DFT results

At the DFT-r2SCAN level, InCu₂O₄ in I4₁/a, no. 88 shows a magnetic moment of 0.1 μ_B/atom. At the DFT-PBEsol level, MgFePdPt in Pmm2 shows a calculated electronic band gap of 0.0 eV. At the DFT-PBEsol level, β-GaN (-0.8% uniaxial strain along [110]) shows a frequency of the lowest Γ-point optical mode (negative values denote imaginary frequencies) of 537.5 cm^-1, a direction-averaged optical dielectric constant of 5.953 and a directionally averaged long-wavelength refractive index of 2.440. When unstrained GaN (zincblende, F-43m) is measured, the electronic permittivity is 5.3 (300 K) and the refractive index is 2.5 (at 413 nm). According to DFT-r2SCAN, ZnCd₅S₂Te₄ in Cm, no. 8 (+1.5% biaxial strain in the (001) plane) has a calculated direct gap E_g,dir of 0.948 eV.